Computed values

r2SCAN gives an O atom (bonded to 2 Ga and 2 Zn; 3.73 Å from the defect) at an O vacancy with one H 3.7 Å away (charge -1; as H on metal; the missing O was bonded to 1 Ga and 3 Zn; the metals nearest to the vacant site are Ga at 1.3 Å, Ga at 1.7 Å, Zn at 2.3 Å, Zn at 3.3 Å and Zn at 3.4 Å) in amorphous InGaZnO_x (In/Ga/Zn molar ratio 1/3/6) (remark: not checked against measurements; a learned potential made the glass; metals trap two of the electrons, and in HSE06 such forms are almost never as stable as charge +1; without the cell's charged background, about 0.2 eV higher per unit of positive charge; with the core hole its sign may differ) an O 1s BE shift (initial state only) vs. mean O BE of the defect-free film of 0.64 eV and a defect-induced initial-state shift in the O 1s binding energy of the same atom of 0.15 eV.

r2SCAN on HSE06 geometries predicts that Ge-site Ga paired with Ge-site Ga in rutile GeO2 (P42/mnm, No. 136) (net charge 0, S = 1 spin state, roughly Cs-symmetric) has a total spin population on the Ga atoms of -0.02 electrons, a total spin population on the Ge atoms of -0.05 electrons and a total spin population on the O atoms of 2.07 electrons.

RPBE on rescaled rev-vdW-DF2 geometries gives the N-terminated (10-11) surface of epsilon-phase TaN containing one W-on-Ta point defect at a depth of 0.6 Å (remark: the same calculation in rev-vdW-DF2 missed its lab check on pure metals) an E_sub (W replacing Ta, solid W and Ta as references) of 1.52 eV and a ΔE_seg (this site minus the equivalent site at 3.7 Å depth) of -0.67 eV.

DD-RSH-CAM predicts that interstitial Ag in tetragonal PbTiO3 (P4mm) (remark: a further charge may be stable; a lower state may be missing; this method missed its lab check) has a highest stable charge state of 3 e and a lowest value of q among the stable charge states of 0.00 e.

r2SCAN gives an excess Sc atom dissolved in methylated organosilicate (SiCOH), one –CH3 per Si (charge q = +1, EF − E_VBM = Eg/2, mean of the per-cell minimum-energy sites) (remark: not checked against measurements; the glass is a bond-switching model) a solution energy with bulk scandium as the reference state of -0.26 eV and an incorporation energy relative to an isolated Sc atom of -4.27 eV.

HISS gives a near-interface Si dangling bond with two C and one N back-bonds at nitrided SiO2 on 4H-SiC(11-20) (0.6 Å into the 4H-SiC from interface 1, total charge 0, reaction: Si• + H2O → Si-OH + H) (remark: one path at one site in one model; the bonds that change differ from those named; not checked against measurements) an apparent activation energy relative to the separated neutral dangling bond and gas-phase H2O of 1.03 eV and an energy of the reaction-path end point relative to the neutral dangling bond and H2O at infinite separation of -0.13 eV.

HISS gives a Si dangling bond back-bonded to three Si atoms near the HfO2/Si(001) interface (0.6 Å into the Si from interface 1, the upper (001) face of Si against HfO2, total charge 0, reaction: Si-H → bare Si + H on a nearby anion) (remark: one path at one site in one model; the same calculation in HSE06 missed its lab check) a forward barrier height of 1.13 eV, an energy of the transition state relative to the final state of 0.09 eV and an energy of the final state relative to the initial state of 1.04 eV.

HSE06 gives oxygen interstitial defect in amorphous In-Ga-Zn oxide of metal composition In:Ga:Zn = 4:2:3 (at a site where it rests at charge 0 as a peroxide ion, with O bonded to In at 2.14 Å, In at 2.25 Å, In at 2.34 Å, and O bonded to In at 2.15 Å) (remark: a learned potential made the glass; not checked against measurements, and a related check on crystals missed; the RPA puts such levels lower in energy; one site in one model; includes a lasting rearrangement of the glass) an E_CBM - E(0/−2) of 0.63 eV.

HSE06 on r2SCAN geometries predicts that a Zn atom (bonded to 5 O at 1.89 to 2.37 Å) in amorphous InGaZnO_x (In/Ga/Zn molar ratio 5/1/6) (quenched, defect-free, sample ID 7) (remark: such values missed their lab check; a learned potential made the glass) has a ⁶⁷Zn C_Q of -15.1 MHz.

r2SCAN gives an interstitial H atom close to the interface of HfO2/SiO2 with Si0.75Ge0.25(001) pseudomorphically strained to Si (1.3 Å into the amorphous SiO2 from interface 1, the upper (001) face of Si0.75Ge0.25 against SiO2, bonded to 1 Si at charge +1, bonded to 1 Si at charge -1, Fermi level at the VBM of Si0.75Ge0.25, against H2 molecules) (remark: one site in one model; its rebonding leaves an atom further out short of a bond; not checked against measurements) a ΔHf (q = 0) of 1.05 eV.

HISS predicts that an O vacancy with added N near the interface of amorphous HfO2 on amorphous In3GaZn2O8 (6.4 Å into the amorphous In3GaZn2O8 from interface 1) (remark: one site in one model; a metastable level in HSE06; the defect moves or rebonds away from this site; includes a wider rearrangement of the stack; its depth differs with its charge; the same calculation in HSE06 missed its lab check) has an ε(+4/+3) − E_VBM, a-In3GaZn2O8 of 1.91 eV.

optB88-vdW//rev-vdW-DF2 predicts that O3 adsorbed on Ir(211) precovered with 1.6 acac per nm² (1.82 nm² cell, acac: acetylacetonate) (remark: the same calculation in rev-vdW-DF2 missed its lab check on clean surfaces; includes a transfer of charge that depends on the cell, and is probably overstated; an adsorbed state may be short-lived; only a state on top of the layer, and a chemisorbed one may have been missed; it may split as it lands; the layer has a lower arrangement that the search missed; the search may have missed a lower arrangement of the layer) has a chemisorption or physisorption energy (negative if bound) of -0.92 eV.